1. gaseous TiCl(OMe)3, name: chlorotrimethoxotitanium: PBE0-D3(BJ)//ωB97X-D3(BJ) (remark: not checked against measurements) vertical ionization potential 9.85 eV, adiabatic IP 9.22 eV, adiabatic electron affinity 0.90 eV, vertical detachment energy of the anion 1.67 eV
2. gaseous Zr(NEt2), name: (diethylamido)zirconium: B2GP-PLYP-D3(BJ)//ωB97X-D3(BJ) (remark: not checked against measurements; a ground state's spin is unsure) vertical ionization potential 5.59 eV, adiabatic ionization energy (rearranged cation) 5.45 eV, electron affinity (vertical) 0.21 eV